Formula, Symmetry, Method, Remark, Result
Pb2GeGa5, No. 156, PET-MAD-S 1.6 (machine-learned potential), -, G_Hill 15.30 GPa; Young's modulus (Voigt–Reuss–Hill average) 41.60 GPa; C11 72.31 GPa; C12 39.44 GPa; C13 32.98 GPa; C33 89.51 GPa
Ca2TiSnO6, No. 25, MACE-MPA-0 (machine-learned potential), doubtful: the cell is unstable against strain in DFT, "G_Hill 35.06 GPa; Young's modulus (Voigt–Reuss–Hill average) 94.35 GPa; VRH Poisson's ratio 0.346; longitudinal sound speed in the polycrystalline material 5.846 km s⁻¹; speed of sound (shear waves, polycrystal) 2.838 km s⁻¹; Debye temperature (elastic) 403.0 K"
SnGe3Si8, No. 156, MACE-MPA-0 (machine-learned potential), -, G_Hill 41.03 GPa; Young's modulus (Voigt–Reuss–Hill average) 104.2 GPa; C11 129.3 GPa; C12 51.00 GPa; C13 38.08 GPa; C33 166.2 GPa
Pb3SSeTe, P3m1, r2SCAN+rVV10, -, G_Hill 29.65 GPa; Young's modulus (Voigt–Reuss–Hill average) 74.85 GPa; C11 90.41 GPa; C12 27.52 GPa; C13 40.57 GPa
ordered InP0.25As0.5Sb0.25, No. 156, DFT-r2SCAN, -, G_Hill 26.33 GPa; Young's modulus (Voigt–Reuss–Hill average) 68.08 GPa; C11 91.61 GPa; C12 40.68 GPa; C13 29.29 GPa; C33 111.3 GPa
CuPt-type In0.5Ga0.5As, -, DFT (LDA), doubtful, "G_Hill 33.63 GPa; Young's modulus (Voigt–Reuss–Hill average) 85.94 GPa; VRH Poisson's ratio 0.278; calculated Vickers hardness (empirical relation) 5.078 GPa; longitudinal sound speed in the polycrystalline material 4.430 km s⁻¹; speed of sound (shear waves, polycrystal) 2.457 km s⁻¹"
Sr2AsH, No. 123, PET-MAD-S 1.6 (machine-learned potential), -, G_Hill 28.27 GPa; Young's modulus (Voigt–Reuss–Hill average) 68.00 GPa; C11 80.54 GPa; C12 27.35 GPa; C13 8.23 GPa; C33 94.43 GPa
MgZn5Se6, No. 25, PET-OMAD-S (machine-learned potential), -, "G_Hill 24.95 GPa; Young's modulus (Voigt–Reuss–Hill average) 65.60 GPa; VRH Poisson's ratio 0.315; longitudinal sound speed in the polycrystalline material 4.308 km s⁻¹; speed of sound (shear waves, polycrystal) 2.241 km s⁻¹; Debye temperature (elastic) 262.6 K"